Calculated properties

formula  symmetry  system  method  remark  surface energy [J/m²]
Co₅Mn  P4/mmm, #123  (110) face, film thickness 5.2 Å  PBEsol  -  3.08
AuRh₂Mg₈  C2/m, #12  (001) face, film thickness 18.5 Å  MACE-MPA-0 (machine-learned potential)  -  1.17
NiRu₂GeSi₂  P4/mmm, #123  (110) face, film thickness 8.4 Å  PBEsol  -  1.31
Ti2PdSi2  P4/mbm  (100) surface, 12.4 Å film  MS-B86bl  doubtful: it includes the strain energy of another functional's geometry  2.12
Nb₂FeO₆  C2/m, #12  (010) face, film thickness 5.6 Å  r2SCAN  -  1.01
BiNa₂Rb  Fm3̄m, #225  (110) face, film thickness 16.9 Å  HSE06  -  0.25
NbPt2  I4/mmm  (110) surface, 9.6 Å film  MACE-MPA-0 (machine-learned potential)  -  1.71
Ni₃Pt₃Co  R3m, #160  (112̄0) face, film thickness 5.3 Å  PBEsol  -  2.39